{"compound": "alpha-quartz SiO2", "space_group": "P3221", "system": "Zr on Si's site next to interstitial H, charge -1", "method": "r2SCAN", "Bader charge of one O atom 3.7 Å from the defect center [e]": -1.62, "Bader charge of one Si atom 3.9 Å from the defect center [e]": 3.22, "Bader charge of one Si atom 4.2 Å from the defect center [e]": 3.22}
{"compound": "HfZrO4", "space_group": "Pc", "system": "aluminum on the zirconium site next to aluminum on the hafnium site (Al(Zr)–Al(Hf)), polar orthorhombic phase, alternating Hf/Zr (001) layers, charge state -2", "method": "r2SCAN", "Bader charge of one O atom 1.4 Å from the defect center [e]": -1.38, "Bader charge of one O atom 1.7 Å from the defect center [e]": -1.42, "Bader charge of one O atom 2.2 Å from the defect center [e]": -1.41, "Bader charge of one O atom 2.4 Å from the defect center [e]": -1.43, "Bader charge of one O atom 2.6 Å from the defect center [e]": -1.43, "Bader charge of one O atom 2.7 Å from the defect center [e]": -1.43}
{"compound": "ZrSiO4", "space_group": "I41/amd", "system": "zirconium vacancy (V(Zr)), charge -2, atom: O with 1 O at 1.49 Å, 1 Si at 1.71 Å and 1 Zr at 2.38 Å, 2.3 Å from the defect", "method": "r2SCAN", "net Bader charge on O in the ground state [e]": -0.85, "defect-induced change in the Bader charge on oxygen [e]": 0.63}
{"compound": "TiN(111), with a full layer of O in the places of the next N", "system": "surface O atom (bonded to 3 Ti; level with the surface's top heavy atom; one of 12 alike)", "method": "r2SCAN on r2SCAN+rVV10 geometries", "remark": "an idealized termination", "net Bader charge of the oxygen atom in the ground state [e]": -1.17, "QTAIM charge of O in the presence of the core hole, including the hole's charge [e]": -0.78}
{"compound": "pristine AlN (10-10) facet", "system": "O atom (bonded to C, and to Al of the surface; one of 2 alike) of intact adsorbed CO2, surface coverage 1.08 nm⁻²", "method": "r2SCAN on r2SCAN+rVV10 geometries", "net Bader charge of the oxygen atom in the ground state [e]": -1.31, "QTAIM charge of O in the presence of the core hole, including the hole's charge [e]": -0.74, "increase in the adsorbate's Bader electron population with the core hole (an overestimate of the charge transfer)": 0.39, "initial-state O 1s CLS range over like atoms (max − min) [eV]": 0.12}
{"compound": "clean m-HfO2(-111)", "system": "surface O atom (bonded to 2 Hf, and to Hf of the adsorbate; level with the adsorbate-free surface's top heavy atom) beside the adsorbed product of the step Hf(NMe2)4 → Hf(NMe2)3* + NMe2*, surface coverage 0.76 nm⁻²", "method": "r2SCAN on r2SCAN+rVV10 geometries", "remark": "the product may have lower forms", "net Bader charge of the oxygen atom in the ground state [e]": -1.26, "QTAIM charge of O in the presence of the core hole, including the hole's charge [e]": -0.77}
{"compound": "Si(111), with one CH3 on each top Si atom", "system": "O atom (bonded to 2 Si of the surface) of reacted H2O2 (split into H2O (with no bond to the surface) and O (on Si)), coverage 0.87 per nm²", "method": "r2SCAN on r2SCAN+rVV10 geometries", "remark": "other products may be lower", "net Bader charge of the oxygen atom in the ground state [e]": -1.65, "QTAIM charge of O in the presence of the core hole, including the hole's charge [e]": -0.98, "increase in the adsorbate's Bader electron population with the core hole (an overestimate of the charge transfer)": 0.32}
{"compound": "cubic In2O3", "system": "tin on the indium site (Sn(In)), charge +1, on the In site with 6 O at 2.18 Å, atom: O with 1 Sn at 2.09 Å and 3 In at 2.17 to 2.27 Å, 2.1 Å from the defect", "method": "r2SCAN", "net Bader charge on O in the ground state [e]": -1.29, "defect-induced change in the Bader charge on oxygen [e]": 0.00}
{"compound": "monoclinic ZrO2", "system": "oxygen vacancy next to nitrogen on the oxygen site (V(O)–N(O)), -1 charge state, on the oxygen site with 4 zirconium neighbors between 2.15 and 2.27 Å", "method": "r2SCAN", "Bader charge of one O atom 3.9 Å from the defect center [e]": -1.37, "Bader charge of one O atom 4.0 Å from the defect center [e]": -1.36, "Bader charge of one O atom 5.4 Å from the defect center [e]": -1.31}
{"compound": "a-InGaZnO4 functionalized with OH at 6.9 groups/nm²", "system": "O atom (in HMoO3; bonded to Mo; accepting an H bond from O) of the adsorbed product of the step O-MoO2Cl* + H2O → O-MoO2(OH)* + HCl (earlier: MoO2Cl2 binds at O-H and loses Cl as HCl), surface coverage 0.86 nm⁻²", "method": "r2SCAN on r2SCAN+rVV10 geometries", "remark": "one small patch, and a learned potential made the glass; the surface is metastable, as it has a lower form; the product may have lower forms", "net Bader charge of the oxygen atom in the ground state [e]": -0.88, "QTAIM charge of O in the presence of the core hole, including the hole's charge [e]": -0.55, "increase in the adsorbate's Bader electron population with the core hole (an overestimate of the charge transfer)": 0.35}
{"compound": "fluorinated hexagonal La2O3(0001), with 15.0 F per nm²", "system": "surface O atom (bonded to 3 La; 2.8 Å below the surface's top heavy atom; one of 2 alike)", "method": "r2SCAN on r2SCAN+rVV10 geometries", "remark": "one of several forms of this termination; the surface is metastable, as it has a lower form; a little less sure, as it converged slowly", "QTAIM charge of O in the presence of the core hole, including the hole's charge [e]": -0.84}
{"compound": "MgO", "space_group": "Fm-3m", "system": "N on O's site next to a vacancy of O, charge +1, atom: O with 6 Mg at 2.07 to 2.19 Å, 2.9 Å from the defect", "method": "r2SCAN", "net Bader charge on O in the ground state [e]": -1.67, "defect-induced change in the Bader charge on oxygen [e]": 0.00}
{"compound": "pristine RuAl (110) facet", "system": "O atom (bonded to C, and to Ru of the surface; one of 2 alike) of intact adsorbed CO2, surface coverage 1.00 nm⁻²", "method": "r2SCAN on r2SCAN+rVV10 geometries", "net Bader charge of the oxygen atom in the ground state [e]": -1.09, "QTAIM charge of O in the presence of the core hole, including the hole's charge [e]": -0.73, "increase in the adsorbate's Bader electron population with the core hole (an overestimate of the charge transfer)": 0.76}
{"compound": "a-Al2O3 functionalized with OH at 7.2 groups/nm²", "system": "O atom (bonded to H and C, and to Al of the surface) of intact adsorbed tBuOH, surface coverage 0.90 nm⁻²", "method": "r2SCAN on r2SCAN+rVV10 geometries", "remark": "one small patch, and a learned potential made the glass; the surface is metastable, as it has a lower form", "net Bader charge of the oxygen atom in the ground state [e]": -1.28, "QTAIM charge of O in the presence of the core hole, including the hole's charge [e]": -0.80, "increase in the adsorbate's Bader electron population with the core hole (an overestimate of the charge transfer)": 0.11}
{"compound": "Y2O3(111) (bixbyite, clean surface)", "system": "O atom (in C2H3O2; bonded to C, and to 2 Y of the surface) of reacted acetic acid (split into C2H3O2 (on Y) and H (on O)), surface coverage 0.52 nm⁻²", "method": "r2SCAN on r2SCAN+rVV10 geometries", "remark": "other products may be lower", "net Bader charge of the oxygen atom in the ground state [e]": -1.33, "QTAIM charge of O in the presence of the core hole, including the hole's charge [e]": -0.76, "increase in the adsorbate's Bader electron population with the core hole (an overestimate of the charge transfer)": 0.15}
{"compound": "zircon-type HfSiO4", "system": "oxygen vacancy (V(O)), in the q = 0 charge state", "method": "r2SCAN", "remark": "the vacancy's electrons may be shared out unevenly", "average partial charge from Bader analysis of 2 oxygen atoms 3.0 Å away from the defect center [e]": -1.48, "Bader charge of one Si atom 3.3 Å from the defect center [e]": 3.19, "average partial charge from Bader analysis of 2 oxygen atoms 3.4 Å away from the defect center [e]": -1.48, "Bader charge of one Si atom 3.9 Å from the defect center [e]": 3.18}
{"compound": "pristine NiAl (110) facet", "system": "O atom (bonded to H and C, and to Al of the surface) of intact adsorbed iPrOH, surface coverage 1.08 nm⁻²", "method": "r2SCAN on r2SCAN+rVV10 geometries", "net Bader charge of the oxygen atom in the ground state [e]": -1.31, "QTAIM charge of O in the presence of the core hole, including the hole's charge [e]": -0.94, "increase in the adsorbate's Bader electron population with the core hole (an overestimate of the charge transfer)": 0.38}
{"compound": "Rh", "space_group": "Fm-3m", "system": "interstitial O at the coherent twin boundary on (111)", "method": "r2SCAN", "Bader charge on O at the most stable fault site [e]": -0.87, "distance between oxygen and its closest atom at the energetically most favorable site in the fault [Å]": 1.912, "Bader charge of O far from the fault [e]": -0.87, "nearest-neighbor distance of O far from the fault [Å]": 1.912, "relaxation volume far from the fault [Å^3]": 11.8}
{"compound": "α-SnO", "space_group": "P4/nmm", "system": "vacancy of O next to a vacancy of Sn, charge 0", "method": "r2SCAN", "average partial charge from Bader analysis of 2 oxygen atoms 2.4 Å away from the defect center [e]": -1.28, "average partial charge from Bader analysis of 2 tin atoms 2.9 Å away from the defect center [e]": 1.25, "Bader charge of one Sn atom 3.0 Å from the defect center [e]": 1.25, "average partial charge from Bader analysis of 3 oxygen atoms 3.1 Å away from the defect center [e]": -1.30, "Bader charge of one Sn atom 3.7 Å from the defect center [e]": 1.33, "average partial charge from Bader analysis of 2 tin atoms 3.8 Å away from the defect center [e]": 1.33}
{"compound": "pristine p(2×2)-reconstructed Ge(100) with buckled dimers", "system": "O atom (bonded to C, and to Ge of the surface) of intact adsorbed acetic acid, surface coverage 0.78 nm⁻²", "method": "r2SCAN on r2SCAN+rVV10 geometries", "net Bader charge of the oxygen atom in the ground state [e]": -1.23}
{"compound": "β-Ga2O3", "space_group": "C2/m", "system": "Zr on Ga's site, charge +1, on the Ga site with 6 O at 1.94 to 2.07 Å, atom: O with 2 Ga at 1.86 to 1.98 Å and 1 Zr at 2.02 Å, 2.0 Å from the defect", "method": "r2SCAN", "net Bader charge on O in the ground state [e]": -1.30, "defect-induced change in the Bader charge on oxygen [e]": 0.00}
{"compound": "H-covered Ru(0001) (θ = 1 ML, fcc sites)", "system": "O atom (bonded to 2 O, and to Ru of the surface) of intact adsorbed O3, surface coverage 0.99 nm⁻²", "method": "r2SCAN on r2SCAN+rVV10 geometries", "remark": "at best metastable, as a reacted form is lower; a bond of the surface opens", "net Bader charge of the oxygen atom in the ground state [e]": -0.10, "QTAIM charge of O in the presence of the core hole, including the hole's charge [e]": -0.09, "increase in the adsorbate's Bader electron population with the core hole (an overestimate of the charge transfer)": 0.79}
{"compound": "zincite (ZnO)", "system": "yttrium on the zinc site (Y(Zn)), in the q = +1 charge state", "method": "r2SCAN", "average partial charge from Bader analysis of 3 oxygen atoms 2.1 Å away from the defect center [e]": -1.32, "Bader charge of one O atom 2.2 Å from the defect center [e]": -1.32, "Bader charge of one O atom 3.0 Å from the defect center [e]": -1.30, "average partial charge from Bader analysis of 3 zinc atoms 3.2 Å away from the defect center [e]": 1.27, "average partial charge from Bader analysis of 6 zinc atoms 3.3 Å away from the defect center [e]": 1.27, "average partial charge from Bader analysis of 2 zinc atoms 3.4 Å away from the defect center [e]": 1.27}
{"compound": "bare, unpassivated NiSi(010) (space group No. 62, Pnma setting, b shortest)", "system": "O atom (bonded to Ru, and to Ni of the surface) of intact adsorbed RuO4, surface coverage 0.89 nm⁻²", "method": "r2SCAN on r2SCAN+rVV10 geometries", "remark": "the thin slab distorts; the surface is metastable, as it has a lower form; partly dissociated, with a bond stretched by over 18%; at best metastable, as a reacted form is lower", "net Bader charge of the oxygen atom in the ground state [e]": -0.73, "QTAIM charge of O in the presence of the core hole, including the hole's charge [e]": -0.60, "site-resolved O spin moment in the electronic ground state [μ_B]": -0.14, "on-site spin magnetic moment μs of O (XPS final state, with core hole) [μ_B]": -0.10, "increase in the adsorbate's Bader electron population with the core hole (an overestimate of the charge transfer)": 0.91}